{"formula": "AgKO2", "sg": "No. 47", "case": "-3% biaxial strain in the (001) plane", "xc": "r²SCAN", "computed direct band gap [eV]": 1.507}
{"formula": "Bi6S2Te7", "sg": "No. 12", "case": "-4.5% biaxial strain in the (100) plane, other dimensions held", "xc": "GFN1-xTB (tight binding)", "strain energy [meV atom⁻¹]": 73.57, "direction-averaged in-plane stress σip (positive for tension) [GPa]": -10.25}
{"formula": "Fe2IrZn", "sg": "Cmmm", "case": "spins up-up-down", "xc": "r²SCAN", "remark": "doubtful: it relaxed to a cell whose proportions differ from the given one's by over 8%", "density of states within about 0.4 eV of the Fermi energy [states/eV per atom]": 0.682, "spin polarization P close to the Fermi level [%]": -16.19, "largest local magnetic moment (spin contribution) [μB]": 3.087, "energy difference E − E(ferromagnetic start) [meV per Fe atom]": 102.2}
{"formula": "pyrochlore V2Y2O7", "xc": "optPBE-vdW", "density of states within about 0.4 eV of the Fermi energy [states/eV per atom]": 0.480, "spin polarization P close to the Fermi level [%]": 98.29, "largest local magnetic moment (spin contribution) [μB]": 1.011}